We ran r2SCAN meta-GGA on CaLaPd5Sb2 in P4/mmm and found that its formation energy per atom is -0.76 eV/atom.
When La2O5S2Zr2 in I4/mmm is calculated with r2SCAN meta-GGA, the number of 2p electrons per oxygen atom in filled states is 4.9, the normalized first moment of the occupied O 2p projected density of states about the VBM is -3.24 eV, the number of 3p electrons per sulfur atom in filled states is 4.7 and the normalized first moment of the occupied S 3p projected density of states about the VBM is -1.29 eV.
When Ho4N2S3 in C2/m is calculated with r2SCAN meta-GGA, the electron effective mass along the b axis is 0.43 mₑ, the electron effective mass in a direction tilted 7 degrees from the a axis is 2.2 mₑ and the electron effective mass at 7° from the normal to the ab plane is 6.3 mₑ.
We ran r2SCAN meta-GGA on Al3HfPdRh2Zr2 in Amm2 and found that its orbital-resolved DOS at E_F for Hf 5d (eV⁻¹ per Hf atom) is 0.51, its orbital-resolved DOS at E_F for Zr 4d (eV⁻¹ per Zr atom) is 0.60, its orbital-resolved DOS at E_F for Rh 4d (eV⁻¹ per Rh atom) is 0.38, its orbital-resolved DOS at E_F for Pd 4d (eV⁻¹ per Pd atom) is 0.15 and its orbital-resolved DOS at E_F for Al 3p (eV⁻¹ per Al atom) is 0.39.